elementary step cyclo[C(CH)CHCHCHCH]* + O* -> cyclo[C(C)CHCHCHCH]* + OH* on the Rh(100) surface
functional: rev-vdW-DF2
transition-state C–H bond length for the bond being broken: 1.37 angstrom
forming H-O bond distance at the TS: 1.24 angstrom
magnitude of the TS imaginary frequency with the slab atoms held fixed: 1439 cm^-1
Q$_{ads}$^TS (Bader, net): -0.97 e
zero-point energy correction to the forward activation energy: -0.08 eV

the reaction Ru(MeCp)2* → Ru(cyclo[C(CH2)CHCHCHCH])(MeCp)* + H* on Ru(0001) precovered with 10.1 H per nm², 1.59 nm² cell
functional: rev-vdW-DF2
remark: the search may have missed a lower arrangement of the layer
transition-state C–H bond length for the bond being broken: 1.46 angstrom
magnitude of the TS imaginary frequency with the slab atoms held fixed: 924 cm^-1
Q$_{ads}$^TS (Bader, net): -0.02 e
zero-point energy correction to the forward activation energy: -0.13 eV

reaction Cu(hfac)(vtms)* → Cu(CF3C(O)CC(CF3)O)(vtms)* + H* on Al-terminated θ-CuAl2(001) precovered with 5.5 C2H5 per nm², 1.83 nm² cell, hfac: hexafluoroacetylacetonate, vtms: vinyltrimethylsilane, SiC5H12
functional: rev-vdW-DF2
remark: the surface itself rearranges; the layer rearranges into a higher form than its reference, and a lower one may exist
transition-state C–H bond length for the bond being broken: 1.78 angstrom
magnitude of the TS imaginary frequency with the slab atoms held fixed: 431 cm^-1
zero-point energy correction to the forward activation energy: -0.24 eV

the reaction Ir(EtCp)(CO)2* → Ir(cyclo[C(CHCH3)CHCHCHCH])(CO)2* + H* on Ir(111) precovered with 1.9 (EtCp) per nm², 1.61 nm² cell
functional: rev-vdW-DF2
transition-state C–H bond length for the bond being broken: 1.69 angstrom
magnitude of the TS imaginary frequency with the slab atoms held fixed: 336 cm^-1
Q$_{ads}$^TS (Bader, net): -0.42 e
zero-point energy correction to the forward activation energy: -0.17 eV